Computed values

single arsenic vacancy near the interface of fully strained In0.5Ga0.5As on (001)-oriented InP, depth in In0.5Ga0.5As = 6.6 Å relative to interface 1, first-shell neighbours 2×Ga, 2×In / HSE06 (remark: one site in one model; a metastable level; this method missed its lab check) / position of the vertical +3 → +2 level above the top of the valence band of In0.5Ga0.5As: 0.53 eV / reorganisation energy released in charge state +2 after vertical charge transition from +3: 0.50 eV / ΔQ = (Σ m_i ΔR_i²)^½ between charge states +3 and +2: 9.9 amu^½ Å
single arsenic vacancy near the interface of fully strained In0.5Al0.5As on (001)-oriented In0.5Ga0.5As, 0.7 Å into the In0.5Ga0.5As from interface 1, at a site bonded to 1 Al + 1 Ga + 2 In / HSE06 (remark: one site in one model; one charge is only metastable; this method missed its lab check; includes rebonding) / position of the vertical -1 → -2 level above the top of the valence band of In0.5Ga0.5As: 1.56 eV / reorganisation energy released in charge state -2 after vertical charge transition from -1: 0.37 eV / position of the vertical -2 → -1 level above the top of the valence band of In0.5Ga0.5As: 0.72 eV / reorganisation energy released in charge state -1 after vertical charge transition from -2: 0.46 eV / ΔQ = (Σ m_i ΔR_i²)^½ between charge states -1 and -2: 7.7 amu^½ Å